Formula & Space group & Case & Theory & Result \\
\hline
CuAu-type InGaAs$_{2}$ & - & Sn-for-In substitution (Sn$_{In}$), Sn doping level: 12.5% & DFT (PBEsol) & unit cell dimension a 4.165 Å; lattice parameter c 5.910 Å; average bond length at the dopant site (4 nearest neighbors) 2.635 Å; volume change per atom 0.954 % \\
Ge$_{5}$Si & I$\bar{4}$m2 & - & DFT (PBE) & volume 23.3 Å3/atom \\